* In₂Al₃P₅ in #160: HSE06 hybrid DFT computed band gap 1.80 eV